Calculated properties

HSE06 on r2SCAN geometries predicts that the O atom (of those within 4 Å) whose 1s level changes most at an O vacancy holding one H (charge +1) in amorphous 2:1:1 indium-gallium-zinc oxide (remark: such values missed their lab check; a learned potential made the glass; some sites include a lasting rearrangement of the glass) has a site-averaged magnitude of C_Q for ¹⁷O (20 sites) of 3.18 MHz, a smallest absolute ¹⁷O NQCC (C_Q) of 20 oxygen sites of 0.62 MHz, a max abs(C_Q) of ¹⁷O over 20 sites of 6.37 MHz, a spread (1 s.d.) in the absolute value of the nuclear quadrupole coupling constant C_Q of ¹⁷O among 20 sites of 1.49 MHz, a size of the quadrupole coupling C_Q of ¹⁷O (mean over the 4 sites where it's bonded to 2 In, 1 Ga and 1 Zn) of 2.80 MHz and a mean magnitude of the ¹⁷O quadrupolar coupling constant C_Q over the 3 sites coordinated by 2 In and 2 Zn of 1.52 MHz.
LAK on r2SCAN geometries gives the O atom (of those within 4 Å) whose 1s level changes most at an O vacancy holding one H (charge -1; with two electrons trapped on metals) in amorphous oxide of In and Zn in the atomic ratio 1:3 (remark: such values missed their lab check; a learned potential made the glass; most sites may ionize in a larger cell; some sites include a lasting rearrangement of the glass; most sites are probably less stable than at charge +1) a site-averaged magnitude of C_Q for ¹⁷O (9 sites) of 3.10 MHz, a smallest absolute ¹⁷O NQCC (C_Q) of 9 oxygen sites of 1.65 MHz, a max abs(C_Q) of ¹⁷O over 9 sites of 5.60 MHz and a spread (1 s.d.) in the absolute value of the nuclear quadrupole coupling constant C_Q of ¹⁷O among 9 sites of 1.44 MHz.
LAK on r2SCAN geometries predicts that the O atom (of those within 4 Å) whose 1s level changes most at an O vacancy (charge +2) in amorphous 2:1:3 indium-gallium-zinc oxide (remark: such values missed their lab check; a learned potential made the glass; some sites include a lasting rearrangement of the glass) has a site-averaged magnitude of C_Q for ¹⁷O (8 sites) of 2.21 MHz, a smallest absolute ¹⁷O NQCC (C_Q) of 8 oxygen sites of 1.29 MHz, a max abs(C_Q) of ¹⁷O over 8 sites of 4.26 MHz and a spread (1 s.d.) in the absolute value of the nuclear quadrupole coupling constant C_Q of ¹⁷O among 8 sites of 1.04 MHz.
r²SCAN gives the O atom (of those within 4 Å) whose 1s level changes most at interstitial H (charge -1) in In<sub>2</sub>O<sub>3</sub> with an amorphous structure (remark: such values missed their lab check; a learned potential made the glass; some sites include a lasting rearrangement of the glass; most sites probably have a lower form) a site-averaged magnitude of C_Q for ¹⁷O (16 sites) of 3.23 MHz, a smallest absolute ¹⁷O NQCC (C_Q) of 16 oxygen sites of 1.53 MHz, a max abs(C_Q) of ¹⁷O over 16 sites of 4.80 MHz, a spread (1 s.d.) in the absolute value of the nuclear quadrupole coupling constant C_Q of ¹⁷O among 16 sites of 1.12 MHz, a size of the quadrupole coupling C_Q of ¹⁷O (mean over the 6 sites where it's bonded to 3 In) of 4.43 MHz and a size of the quadrupole coupling C_Q of ¹⁷O (mean over the 10 sites where it's bonded to 4 In) of 2.51 MHz.
r²SCAN predicts that the O atom (of those within 4 Å) whose 1s level changes most at an O vacancy (charge +2) in amorphous In-Zn oxide (In:Zn = 5:1) (remark: such values missed their lab check; a learned potential made the glass; some sites aren't minima in HSE06; some sites include a lasting rearrangement of the glass) has a site-averaged magnitude of C_Q for ¹⁷O (8 sites) of 3.17 MHz, a smallest absolute ¹⁷O NQCC (C_Q) of 8 oxygen sites of 1.29 MHz, a max abs(C_Q) of ¹⁷O over 8 sites of 5.84 MHz and a spread (1 s.d.) in the absolute value of the nuclear quadrupole coupling constant C_Q of ¹⁷O among 8 sites of 1.65 MHz.
HSE06 on r2SCAN geometries predicts that the O atom (of those within 4 Å) whose 1s level changes most at an O vacancy holding one H (charge -1; with two electrons trapped on metals) in amorphous 4:1:1 indium-gallium-zinc oxide (remark: such values missed their lab check; a learned potential made the glass; most sites may ionize in a larger cell; some sites aren't minima in HSE06; some sites include a lasting rearrangement of the glass; most sites are probably less stable than at charge +1) has a site-averaged magnitude of C_Q for ¹⁷O (10 sites) of 3.69 MHz, a smallest absolute ¹⁷O NQCC (C_Q) of 10 oxygen sites of 1.04 MHz, a max abs(C_Q) of ¹⁷O over 10 sites of 6.16 MHz and a spread (1 s.d.) in the absolute value of the nuclear quadrupole coupling constant C_Q of ¹⁷O among 10 sites of 1.60 MHz.
HSE06 on r2SCAN geometries gives the O atom (of those within 4 Å) whose 1s level changes most at an O vacancy holding one H (charge +1) in amorphous oxide of In and Zn in the atomic ratio 1:2 (remark: such values missed their lab check; a learned potential made the glass; some sites include a lasting rearrangement of the glass) a site-averaged magnitude of C_Q for ¹⁷O (6 sites) of 4.27 MHz, a smallest absolute ¹⁷O NQCC (C_Q) of 6 oxygen sites of 2.13 MHz, a max abs(C_Q) of ¹⁷O over 6 sites of 5.90 MHz and a spread (1 s.d.) in the absolute value of the nuclear quadrupole coupling constant C_Q of ¹⁷O among 6 sites of 1.71 MHz.
r²SCAN gives a hydroxyl's O at interstitial H (charge +1) in amorphous 10:1:1 indium-gallium-zinc oxide (remark: such values missed their lab check; a learned potential made the glass; some sites aren't minima in HSE06; some sites include a lasting rearrangement of the glass) a size of the quadrupole coupling C_Q of ¹⁷O (mean over the 7 sites where it's bonded to 3 In) of 5.21 MHz.